Computed values

| Crystal | Case | Method | Remark | +1/0 CTL referenced to the VBM of amorphous Si₃N₄ [eV] | 0/-1 CTL referenced to the VBM of amorphous Si₃N₄ [eV] |
|---|---|---|---|---|---|
| N vacancy near the interface of a SiO₂ layer on top of Si₃N₄ | layer: amorphous Si₃N₄, distance from interface 1: 3.1 Å, bonded atoms: 3 Si | HISS | one site in one model; the same calculation in HSE06 missed its lab check | 2.39 | 3.35 |